Compound	Space group	Method	Volume [Å³ per atom]
monoclinic Nb2Mg2Se7	C2/m	MS1	28.8